crystal	case	theory	remark	result
a-In-Ga-O (cation ratio In:Ga = 2:1)	O atom (neighbours In at 2.09 Å (which has 6 O), In at 2.19 Å (6 O), In at 2.20 Å (6 O), In at 2.30 Å (5 O); 2.88 Å from the defect) at an O vacancy (charge +2; the missing O was bonded to 4 In; nearest metals In at 1.8 Å, In at 2.3 Å, In at 2.5 Å, In at 2.8 Å and Ga at 3.5 Å), convolved with a 1 eV broadening function, energies calibrated on the observed peak of ZnO	r2SCAN with half a core hole	such values missed their lab check; a learned potential made the glass; includes a lasting rearrangement of the glass	leading-edge position of the O K-edge XAS at σ_abs = 0.25 Mb 531.32 eV; absorption-weighted mean photon energy ⟨E⟩ at the O K edge from 528 to 548 eV 538.53 eV; O K-edge NEXAFS peak position (1st of 4) 533.8 eV; photon energy of O K-edge absorption peak 2 of 4 537.3 eV; oxygen K-edge NEXAFS peak position (3rd peak out of 4) 540.6 eV; O K-edge XAS peak position (4th of 4 peaks) 546.5 eV
amorphous In-Zn oxide (In:Zn = 1:2)	O atom (neighbours Zn at 2.02 Å (which has 5 O), Zn at 2.13 Å (5 O), In at 2.17 Å (5 O), In at 2.19 Å (5 O); 2.45 Å from the defect) at an O vacancy (charge 0; the missing O was bonded to 2 In and 3 Zn; nearest metals Zn at 2.0 Å, In at 2.0 Å, Zn at 2.1 Å, In at 2.2 Å and Zn at 2.5 Å), 1 eV broadening, energy scale calibrated to ZnO's measured peak	r2SCAN with a full core hole	such values missed their lab check; a learned potential made the glass; it may ionize in a larger cell	leading-edge position of the O K-edge XAS at σ_abs = 0.25 Mb 531.35 eV; absorption-weighted mean photon energy ⟨E⟩ at the O K edge from 528 to 548 eV 538.52 eV; O K-edge NEXAFS peak position (1st of 2) 533.4 eV; photon energy of O K-edge absorption peak 2 of 2 541.2 eV
a-InGaZnO4 (low density, 5.53 g/cc)	O atom (neighbours Ga at 1.87 Å (which has 4 O), Zn at 1.96 Å (4 O), Zn at 2.02 Å (4 O), Zn at 2.07 Å (4 O)), undefected host, quenched structure no. 7, broadening width 1 eV, energies corrected to reproduce the experimental peak in ZnO	r2SCAN with half a core hole	such values missed their lab check; a learned potential made the glass	leading-edge position of the O K-edge XAS at σ_abs = 0.25 Mb 532.86 eV; absorption-weighted mean photon energy ⟨E⟩ at the O K edge from 528 to 548 eV 539.12 eV; O K-edge NEXAFS peak position (1st of 2) 535.5 eV; photon energy of O K-edge absorption peak 2 of 2 546.7 eV
amorphous Ga-Zn oxide (Ga:Zn = 5:1)	O atom (neighbours Ga at 1.83 Å (which has 4 O), Ga at 1.87 Å (4 O), Ga at 1.99 Å (5 O)), defect-free, quenched sample 4, 1 eV broadening, energy scale calibrated to ZnO's measured peak	r2SCAN with a full core hole	such values missed their lab check; a learned potential made the glass	leading-edge position of the O K-edge XAS at σ_abs = 0.25 Mb 532.62 eV; absorption-weighted mean photon energy ⟨E⟩ at the O K edge from 528 to 548 eV 538.93 eV; O K-edge NEXAFS peak position (1st of 4) 534.4 eV; photon energy of O K-edge absorption peak 2 of 4 536.1 eV; oxygen K-edge NEXAFS peak position (3rd peak out of 4) 540.4 eV; O K-edge XAS peak position (4th of 4 peaks) 544.3 eV
amorphous In-Ga-Zn oxide (In:Ga:Zn = 4:1:1)	random O atom, defect-free	r2SCAN with a full core hole	such values missed their lab check; a learned potential made the glass	mean O K-edge absorption threshold energy over the 3 sites coordinated to 2 In and 2 Zn (defined at 0.25 Mb, 1 eV broadening, energy axis calibrated on the measured ZnO peak) 532.06 eV; mean O K-edge NEXAFS onset of the 6 sites having 3 In as bonded neighbours (threshold of 0.25 Mb, spectra broadened by 1 eV and calibrated to the experimental peak of ZnO) 531.21 eV; mean O K-edge absorption threshold energy over the 4 sites coordinated to 3 In and 1 Ga (defined at 0.25 Mb, 1 eV broadening, energy axis calibrated on the measured ZnO peak) 532.03 eV; mean O K-edge absorption threshold energy over the 12 sites coordinated to 3 In and 1 Zn (defined at 0.25 Mb, 1 eV broadening, energy axis calibrated on the measured ZnO peak) 531.68 eV; mean O K-edge NEXAFS onset of the 8 sites having 4 In as bonded neighbours (threshold of 0.25 Mb, spectra broadened by 1 eV and calibrated to the experimental peak of ZnO) 531.49 eV; onset energy E_onset of the O K absorption edge at 0.25 Mb (average of the 3 sites with a first coordination shell of 1 In, 1 Ga and 1 Zn, 1 eV broadening, calibrated against the measured ZnO peak) 532.25 eV
amorphous In-Ga-Zn oxide (In:Ga:Zn = 1:3:6)	O atom (neighbours Zn at 2.04 Å (which has 5 O), Zn at 2.07 Å (4 O), In at 2.08 Å (5 O), Zn at 2.15 Å (4 O); 2.41 Å from the defect) at an O vacancy (charge +2; the missing O was bonded to 1 In and 3 Zn; nearest metals Zn at 2.2 Å, Zn at 2.2 Å, Zn at 2.3 Å, In at 2.4 Å and Zn at 3.0 Å), 1 eV broadening, energy scale calibrated to ZnO's measured peak	r2SCAN with half a core hole	such values missed their lab check; a learned potential made the glass; includes a lasting rearrangement of the glass	leading-edge position of the O K-edge XAS at σ_abs = 0.25 Mb 531.24 eV; absorption-weighted mean photon energy ⟨E⟩ at the O K edge from 528 to 548 eV 538.56 eV; O K-edge NEXAFS peak position (1st of 4) 533.7 eV; photon energy of O K-edge absorption peak 2 of 4 536.1 eV; oxygen K-edge NEXAFS peak position (3rd peak out of 4) 540.1 eV; O K-edge XAS peak position (4th of 4 peaks) 543.1 eV
amorphous In-Ga-Zn oxide (In:Ga:Zn = 1:2:1)	O atom (neighbours Ga at 1.85 Å (which has 5 O), Zn at 1.93 Å (5 O), In at 2.06 Å (6 O)), defect-free, quenched sample 8, 1 eV broadening, energy scale calibrated to ZnO's measured peak	LAK with a full core hole on r2SCAN geometries	such values missed their lab check; a learned potential made the glass	leading-edge position of the O K-edge XAS at σ_abs = 0.25 Mb 532.26 eV; absorption-weighted mean photon energy ⟨E⟩ at the O K edge from 528 to 548 eV 538.45 eV; O K-edge NEXAFS peak position (1st of 2) 534.3 eV; photon energy of O K-edge absorption peak 2 of 2 545.8 eV
a-InGaZnO (In:Ga:Zn = 1:3:2)	O atom (neighbours Zn at 1.93 Å (which has 4 O), Zn at 1.98 Å (4 O), Zn at 1.99 Å (4 O), Zn at 2.00 Å (4 O)), undefected host, quenched structure no. 7, broadening width 1 eV, energies corrected to reproduce the experimental peak in ZnO	r2SCAN with a full core hole	such values missed their lab check; a learned potential made the glass	leading-edge position of the O K-edge XAS at σ_abs = 0.25 Mb 532.23 eV; absorption-weighted mean photon energy ⟨E⟩ at the O K edge from 528 to 548 eV 538.60 eV; O K-edge NEXAFS peak position (1st of 3) 534.4 eV; photon energy of O K-edge absorption peak 2 of 3 537.9 eV; oxygen K-edge NEXAFS peak position (3rd peak out of 3) 542.9 eV
amorphous Ga-Zn oxide (Ga:Zn = 1:1)	O atom (neighbours Ga at 1.84 Å (which has 4 O), Zn at 1.90 Å (4 O), Zn at 1.94 Å (4 O)), defect-free, quenched sample 8, 1 eV broadening, energy scale calibrated to ZnO's measured peak	r2SCAN with a full core hole	such values missed their lab check; a learned potential made the glass	leading-edge position of the O K-edge XAS at σ_abs = 0.25 Mb 532.19 eV; absorption-weighted mean photon energy ⟨E⟩ at the O K edge from 528 to 548 eV 538.55 eV; O K-edge NEXAFS peak position (1st of 2) 536.2 eV; photon energy of O K-edge absorption peak 2 of 2 543.5 eV
amorphous In-Ga oxide (In:Ga = 1:5)	O atom (neighbours Ga at 1.83 Å (which has 5 O), Ga at 1.96 Å (5 O), In at 2.13 Å (6 O)), defect-free, quenched sample 7, 1 eV broadening, energy scale calibrated to ZnO's measured peak	r2SCAN with a full core hole	such values missed their lab check; a learned potential made the glass	leading-edge position of the O K-edge XAS at σ_abs = 0.25 Mb 532.36 eV; absorption-weighted mean photon energy ⟨E⟩ at the O K edge from 528 to 548 eV 538.71 eV; O K-edge NEXAFS peak position (1st of 3) 534.8 eV; photon energy of O K-edge absorption peak 2 of 3 540.0 eV; oxygen K-edge NEXAFS peak position (3rd peak out of 3) 545.3 eV
a-Ga-Zn-O (cation ratio Ga:Zn = 2:1)	O atom (of a hydroxyl; neighbours Ga at 1.89 Å (which has 4 O), Ga at 1.89 Å (4 O); H at 1.048 Å; 1.05 Å from the defect) at interstitial H (charge +1; as a hydroxyl; nearest metals Ga at 2.2 Å, Ga at 2.3 Å, Ga at 2.6 Å, Ga at 2.8 Å and Ga at 3.4 Å), convolved with a 1 eV broadening function, energies calibrated on the observed peak of ZnO	r2SCAN with half a core hole	such values missed their lab check; a learned potential made the glass	leading-edge position of the O K-edge XAS at σ_abs = 0.25 Mb 533.99 eV; absorption-weighted mean photon energy ⟨E⟩ at the O K edge from 528 to 548 eV 540.47 eV; O K-edge NEXAFS peak position (1st of 2) 538.3 eV; photon energy of O K-edge absorption peak 2 of 2 542.0 eV
a-InGaZnO (In:Ga:Zn = 2:3:1)	O atom (neighbours Ga at 1.81 Å (which has 4 O), In at 2.11 Å (6 O), In at 2.15 Å (5 O)), undefected host, quenched structure no. 8, broadening width 1 eV, energies corrected to reproduce the experimental peak in ZnO	r2SCAN with half a core hole	such values missed their lab check; a learned potential made the glass	leading-edge position of the O K-edge XAS at σ_abs = 0.25 Mb 532.13 eV; absorption-weighted mean photon energy ⟨E⟩ at the O K edge from 528 to 548 eV 538.59 eV; O K-edge NEXAFS peak position (1st of 3) 534.4 eV; photon energy of O K-edge absorption peak 2 of 3 538.5 eV; oxygen K-edge NEXAFS peak position (3rd peak out of 3) 541.8 eV
a-InGaZnO (In:Ga:Zn = 3:2:1)	O atom (of a hydroxyl; neighbours In at 2.20 Å (which has 6 O), In at 2.21 Å (5 O); H at 1.002 Å; 1.0 Å from the defect) at interstitial H (charge +1; as a hydroxyl; nearest metals In at 2.4 Å, In at 2.6 Å, Ga at 3.0 Å, In at 3.1 Å and In at 3.3 Å), convolved with a 1 eV broadening function, energies calibrated on the observed peak of ZnO	r2SCAN with a full core hole	such values missed their lab check; a learned potential made the glass	leading-edge position of the O K-edge XAS at σ_abs = 0.25 Mb 532.47 eV; absorption-weighted mean photon energy ⟨E⟩ at the O K edge from 528 to 548 eV 539.26 eV; O K-edge NEXAFS peak position (1st of 3) 533.8 eV; photon energy of O K-edge absorption peak 2 of 3 537.3 eV; oxygen K-edge NEXAFS peak position (3rd peak out of 3) 539.5 eV
a-InGaZnO (In:Ga:Zn = 5:1:3)	O atom (neighbours Zn at 1.93 Å (which has 4 O), Zn at 1.97 Å (4 O), Zn at 1.98 Å (4 O), In at 2.40 Å (5 O); 3.06 Å from the defect) at an O vacancy (charge 0; the missing O was bonded to 3 In and 1 Zn; nearest metals Zn at 1.7 Å, In at 2.0 Å, In at 2.2 Å, In at 2.8 Å and Zn at 3.0 Å), convolved with a 1 eV broadening function, energies calibrated on the observed peak of ZnO	r2SCAN with half a core hole	such values missed their lab check; a learned potential made the glass; it may ionize in a larger cell	leading-edge position of the O K-edge XAS at σ_abs = 0.25 Mb 531.29 eV; absorption-weighted mean photon energy ⟨E⟩ at the O K edge from 528 to 548 eV 538.59 eV; O K-edge NEXAFS peak position (1st of 4) 533.0 eV; photon energy of O K-edge absorption peak 2 of 4 535.8 eV; oxygen K-edge NEXAFS peak position (3rd peak out of 4) 538.9 eV; O K-edge XAS peak position (4th of 4 peaks) 545.4 eV
a-Ga-Zn-O (cation ratio Ga:Zn = 1:2)	O atom (of a hydroxyl; neighbours Ga at 1.85 Å (which has 4 O), Zn at 2.00 Å (4 O), Zn at 2.32 Å (5 O); H at 1.002 Å; 1.0 Å from the defect) at interstitial H (charge +1; as a hydroxyl; nearest metals Zn at 2.2 Å, Ga at 2.5 Å, Zn at 2.5 Å, Zn at 2.9 Å and Ga at 3.0 Å), convolved with a 1 eV broadening function, energies calibrated on the observed peak of ZnO	r2SCAN with a full core hole	such values missed their lab check; a learned potential made the glass	leading-edge position of the O K-edge XAS at σ_abs = 0.25 Mb 533.87 eV; absorption-weighted mean photon energy ⟨E⟩ at the O K edge from 528 to 548 eV 539.92 eV; energy position E_max of the only O K-edge XAS maximum 539.1 eV
amorphous Ga-Zn oxide (Ga:Zn = 1:5)	O atom (of a hydroxyl; neighbours Zn at 1.94 Å (which has 4 O), Zn at 2.01 Å (4 O), Zn at 2.10 Å (4 O); H at 0.994 Å; 0.99 Å from the defect) at interstitial H (charge +1; as a hydroxyl; nearest metals Zn at 2.5 Å, Ga at 2.5 Å, Zn at 2.5 Å, Zn at 2.6 Å and Zn at 2.7 Å), 1 eV broadening, energy scale calibrated to ZnO's measured peak	LAK with a full core hole on r2SCAN geometries	such values missed their lab check; a learned potential made the glass	leading-edge position of the O K-edge XAS at σ_abs = 0.25 Mb 533.59 eV; absorption-weighted mean photon energy ⟨E⟩ at the O K edge from 528 to 548 eV 539.83 eV; O K-edge NEXAFS peak position (1st of 3) 535.5 eV; photon energy of O K-edge absorption peak 2 of 3 540.0 eV; oxygen K-edge NEXAFS peak position (3rd peak out of 3) 546.4 eV
a-InGaZnO (In:Ga:Zn = 1:1:2)	O atom (of a hydroxyl; neighbours Zn at 1.90 Å (which has 4 O), Zn at 2.06 Å (4 O), In at 2.32 Å (6 O); H at 1.008 Å; 1.01 Å from the defect) at interstitial H (charge +1; as a hydroxyl; nearest metals Zn at 2.4 Å, Zn at 2.6 Å, Zn at 2.8 Å, Ga at 2.9 Å and In at 3.0 Å), convolved with a 1 eV broadening function, energies calibrated on the observed peak of ZnO	LAK with a full core hole on r2SCAN geometries	such values missed their lab check; a learned potential made the glass; includes a lasting rearrangement of the glass	leading-edge position of the O K-edge XAS at σ_abs = 0.25 Mb 533.74 eV; absorption-weighted mean photon energy ⟨E⟩ at the O K edge from 528 to 548 eV 539.62 eV; O K-edge NEXAFS peak position (1st of 4) 535.2 eV; photon energy of O K-edge absorption peak 2 of 4 539.5 eV; oxygen K-edge NEXAFS peak position (3rd peak out of 4) 541.9 eV; O K-edge XAS peak position (4th of 4 peaks) 545.0 eV
a-In-Ga-O (cation ratio In:Ga = 3:1)	O atom (of a hydroxyl; neighbours Ga at 2.05 Å (which has 5 O), In at 2.20 Å (6 O), In at 2.47 Å (5 O); H at 1.000 Å; 1.0 Å from the defect) at interstitial H (charge +1; as a hydroxyl; nearest metals Ga at 2.4 Å, In at 2.6 Å, In at 2.7 Å, In at 2.9 Å and In at 3.1 Å), convolved with a 1 eV broadening function, energies calibrated on the observed peak of ZnO	r2SCAN with half a core hole	such values missed their lab check; a learned potential made the glass	leading-edge position of the O K-edge XAS at σ_abs = 0.25 Mb 533.15 eV; absorption-weighted mean photon energy ⟨E⟩ at the O K edge from 528 to 548 eV 539.98 eV; O K-edge NEXAFS peak position (1st of 2) 535.4 eV; photon energy of O K-edge absorption peak 2 of 2 539.8 eV
a-InGaZnO (In:Ga:Zn = 2:1:3)	O atom (neighbours Zn at 1.94 Å (which has 4 O), Zn at 1.94 Å (5 O), Zn at 2.10 Å (4 O), In at 2.19 Å (6 O)), undefected host, quenched structure no. 6, broadening width 1 eV, energies corrected to reproduce the experimental peak in ZnO	LAK with a full core hole on r2SCAN geometries	such values missed their lab check; a learned potential made the glass	leading-edge position of the O K-edge XAS at σ_abs = 0.25 Mb 531.79 eV; absorption-weighted mean photon energy ⟨E⟩ at the O K edge from 528 to 548 eV 538.78 eV; O K-edge NEXAFS peak position (1st of 2) 533.6 eV; photon energy of O K-edge absorption peak 2 of 2 536.9 eV
a-In-Zn-O (cation ratio In:Zn = 1:1)	O atom (neighbours Zn at 1.96 Å (which has 4 O), In at 2.11 Å (5 O), In at 2.17 Å (4 O), In at 2.37 Å (6 O); 2.52 Å from the defect) at an O vacancy (charge +2; the missing O was bonded to 4 In; nearest metals In at 2.2 Å, In at 2.3 Å, In at 2.4 Å, In at 2.8 Å and Zn at 3.2 Å), convolved with a 1 eV broadening function, energies calibrated on the observed peak of ZnO	r2SCAN with half a core hole	such values missed their lab check; a learned potential made the glass	leading-edge position of the O K-edge XAS at σ_abs = 0.25 Mb 531.33 eV; absorption-weighted mean photon energy ⟨E⟩ at the O K edge from 528 to 548 eV 537.97 eV; O K-edge NEXAFS peak position (1st of 3) 533.7 eV; photon energy of O K-edge absorption peak 2 of 3 536.4 eV; oxygen K-edge NEXAFS peak position (3rd peak out of 3) 540.2 eV
a-InGaZnO (In:Ga:Zn = 3:1:1)	O atom (of those within 4 Å) whose 1s level changes most at an O vacancy (charge +2)	r2SCAN with a full core hole	such values missed their lab check; a learned potential made the glass; some sites aren't minima in HSE06; some sites include a lasting rearrangement of the glass	mean O K-edge NEXAFS onset of the 4 sites having 3 In as bonded neighbours (threshold of 0.25 Mb, spectra broadened by 1 eV and calibrated to the experimental peak of ZnO) 531.24 eV; mean O K-edge NEXAFS onset of the 4 sites having 4 In as bonded neighbours (threshold of 0.25 Mb, spectra broadened by 1 eV and calibrated to the experimental peak of ZnO) 531.22 eV; onset energy E_onset of the O K absorption edge at 0.25 Mb (average of the 5 sites with a first coordination shell of 1 In, 1 Ga and 1 Zn, 1 eV broadening, calibrated against the measured ZnO peak) 531.55 eV; center of gravity of the O K-edge absorption from 528 to 548 eV (mean of 34 sites, 1 eV broadening, energy scale calibrated to the measured ZnO peak) 538.35 eV; spectral centre of mass of the O K-edge absorption (528 to 548 eV, 1 eV smearing, calibrated using the measured peak of ZnO, minimum among 34 sites) 537.80 eV; normalized first moment of the O K-edge XAS over 528–548 eV (1 eV broadening, energy axis aligned to the experimental ZnO peak, highest of 34 sites) 538.86 eV
am-Ga2O3	O atom (neighbours Ga at 1.82 Å (which has 4 O), Ga at 1.86 Å (5 O), Ga at 2.16 Å (5 O)), defect-free quenched model 6 in its rearranged, lower-energy state, convolved with a 1 eV broadening function, energy axis calibrated on the observed ZnO peak	r2SCAN with half a core hole	such values missed their lab check; a learned potential made the glass	leading-edge position of the O K-edge XAS at σ_abs = 0.25 Mb 532.10 eV; absorption-weighted mean photon energy ⟨E⟩ at the O K edge from 528 to 548 eV 539.22 eV; O K-edge NEXAFS peak position (1st of 2) 534.7 eV; photon energy of O K-edge absorption peak 2 of 2 539.5 eV
a-In-Ga-O (cation ratio In:Ga = 1:2)	hydroxyl's O at interstitial H (charge +1)	LAK with a full core hole on r2SCAN geometries	such values missed their lab check; a learned potential made the glass; some sites aren't minima in HSE06; some sites include a lasting rearrangement of the glass	mean O K-edge absorption threshold energy over the 10 sites coordinated to 1 In and 1 Ga (defined at 0.25 Mb, 1 eV broadening, energy axis calibrated on the measured ZnO peak) 533.64 eV; mean O K-edge absorption threshold energy over the 4 sites coordinated to 1 In and 2 Ga (defined at 0.25 Mb, 1 eV broadening, energy axis calibrated on the measured ZnO peak) 534.03 eV; center of gravity of the O K-edge absorption from 528 to 548 eV (mean of 32 sites, 1 eV broadening, energy scale calibrated to the measured ZnO peak) 539.56 eV; spectral centre of mass of the O K-edge absorption (528 to 548 eV, 1 eV smearing, calibrated using the measured peak of ZnO, minimum among 32 sites) 538.92 eV; normalized first moment of the O K-edge XAS over 528–548 eV (1 eV broadening, energy axis aligned to the experimental ZnO peak, highest of 32 sites) 539.94 eV; 1σ scatter in the centre of gravity of the oxygen K-edge absorption among 32 sites 0.24 eV
a-In-Zn-O (cation ratio In:Zn = 5:1)	O atom (neighbours Zn at 1.93 Å (which has 4 O), In at 2.05 Å (5 O), In at 2.13 Å (6 O)), undefected host, quenched structure no. 5, broadening width 1 eV, energies corrected to reproduce the experimental peak in ZnO	LAK with a full core hole on r2SCAN geometries	such values missed their lab check; a learned potential made the glass	leading-edge position of the O K-edge XAS at σ_abs = 0.25 Mb 531.33 eV; absorption-weighted mean photon energy ⟨E⟩ at the O K edge from 528 to 548 eV 537.95 eV; O K-edge NEXAFS peak position (1st of 3) 534.5 eV; photon energy of O K-edge absorption peak 2 of 3 537.6 eV; oxygen K-edge NEXAFS peak position (3rd peak out of 3) 539.6 eV
a-In-Zn-O (cation ratio In:Zn = 2:1)	O atom (neighbours Zn at 1.93 Å (which has 4 O), Zn at 2.12 Å (4 O), In at 2.12 Å (5 O), In at 2.24 Å (6 O)), undefected host, quenched structure no. 6, broadening width 1 eV, energies corrected to reproduce the experimental peak in ZnO	LAK with a full core hole on r2SCAN geometries	such values missed their lab check; a learned potential made the glass	leading-edge position of the O K-edge XAS at σ_abs = 0.25 Mb 531.66 eV; absorption-weighted mean photon energy ⟨E⟩ at the O K edge from 528 to 548 eV 538.40 eV; O K-edge NEXAFS peak position (1st of 2) 533.8 eV; photon energy of O K-edge absorption peak 2 of 2 536.8 eV
a-InGaZnO (In:Ga:Zn = 1:4:1)	O atom (neighbours Ga at 1.81 Å (which has 4 O), Zn at 1.88 Å (4 O), Zn at 2.05 Å (4 O); 2.63 Å from the defect) at an O vacancy (charge +2; the missing O was bonded to 2 In and 1 Ga; nearest metals In at 2.3 Å, Ga at 2.7 Å, In at 2.8 Å, Ga at 3.1 Å and Ga at 3.3 Å), convolved with a 1 eV broadening function, energies calibrated on the observed peak of ZnO	LAK with a full core hole on r2SCAN geometries	such values missed their lab check; a learned potential made the glass	leading-edge position of the O K-edge XAS at σ_abs = 0.25 Mb 531.47 eV; absorption-weighted mean photon energy ⟨E⟩ at the O K edge from 528 to 548 eV 538.48 eV; O K-edge NEXAFS peak position (1st of 4) 534.4 eV; photon energy of O K-edge absorption peak 2 of 4 537.4 eV; oxygen K-edge NEXAFS peak position (3rd peak out of 4) 544.1 eV; O K-edge XAS peak position (4th of 4 peaks) 546.2 eV
a-In-Zn-O (cation ratio In:Zn = 1:5)	O atom (neighbours Zn at 1.92 Å (which has 4 O), Zn at 2.01 Å (4 O), Zn at 2.07 Å (4 O), Zn at 2.12 Å (5 O)), undefected host, quenched structure no. 6, broadening width 1 eV, energies corrected to reproduce the experimental peak in ZnO	r2SCAN with a full core hole	such values missed their lab check; a learned potential made the glass	leading-edge position of the O K-edge XAS at σ_abs = 0.25 Mb 531.94 eV; absorption-weighted mean photon energy ⟨E⟩ at the O K edge from 528 to 548 eV 538.58 eV; O K-edge NEXAFS peak position (1st of 3) 534.2 eV; photon energy of O K-edge absorption peak 2 of 3 538.0 eV; oxygen K-edge NEXAFS peak position (3rd peak out of 3) 543.9 eV
amorphous In-Ga-Zn oxide (In:Ga:Zn = 5:1:6)	O atom (neighbours In at 2.11 Å (which has 5 O), In at 2.16 Å (5 O), In at 2.19 Å (6 O), Zn at 2.19 Å (5 O)), defect-free, quenched sample 5, 1 eV broadening, energy scale calibrated to ZnO's measured peak	LAK with a full core hole on r2SCAN geometries	such values missed their lab check; a learned potential made the glass	leading-edge position of the O K-edge XAS at σ_abs = 0.25 Mb 531.75 eV; absorption-weighted mean photon energy ⟨E⟩ at the O K edge from 528 to 548 eV 538.20 eV; O K-edge NEXAFS peak position (1st of 2) 533.7 eV; photon energy of O K-edge absorption peak 2 of 2 537.5 eV